WC gives a (110) film of BaPdGa (about 10 Å thick (on the ordered crystal's own axes), with La for the outermost Ba) an E_vac − EF of 2.13 eV. rVV10 gives UAu2 (10-10) [P6/mmm, #191] (4.1 Å thick film) (remark: not the ground state) an E_vac − EF of 4.97 eV. LDA gives SrMnSi (100) [P4/nmm, #129] (3.9 Å thick film) an E_vac − EF of 3.66 eV. vdW-DF2 gives the (110) surface of TaRh2Ga [P4/mmm] (8.1 Å film) an E_vac − EF of 4.79 eV. r²SCAN gives RhAg2F8 (100) [C2/m, #12] (14.5 Å thick film) (remark: doubtful) an E_vac − EF of 7.19 eV. HISS predicts that Ta5W4 (110) [I4/mmm, #139] (6.8 Å thick film) has an E_vac − EF of 5.09 eV. r2SCAN+D3(BJ)-ATM gives Hf2TiN (010) [Immm, #71] (10.2 Å thick film) an E_vac − EF of 3.43 eV. LDA predicts that CoCuSnBi (11-20) [P3m1, #156] (8.1 Å thick film) has an E_vac − EF of 4.67 eV. HSE03 gives the (110) surface of La3ScZn4 [P4/mmm] (7.4 Å film) an E_vac − EF of 3.23 eV. rMS-RPBEl gives Zr8Si (001) [I4/mmm, #139] (8.4 Å thick film) an E_vac − EF of 3.48 eV. HSE06 gives CrNbCN (11-20) [R3m, #160] (6.1 Å thick film) (remark: doubtful: the run may have ended in a false, metastable or unconverged electronic or spin state) an E_vac − EF of 3.77 eV. r2SCAN+SOC gives HfTi2N (100) [Cmmm, #65] (11.4 Å thick film) an E_vac − EF of 4.27 eV.